Computed values

| compound | symmetry | system | functional | ⁶⁹Ga quadrupole coupling constant [MHz] | Voronoi atomic spin population ρ [electrons] |
|---|---|---|---|---|---|
| wurtzite GaN | P63mc | Mn on Ga's site next to interstitial H, charge 0, spin 5/2, about C3v symmetry, nucleus: Ga with 4 N at 1.93 to 2.00 Å, 2.73 Å from the atom with the most spin, mean of 3 alike | DD-PBE0 on HSE06 geometries | 11.8 | 0.006 |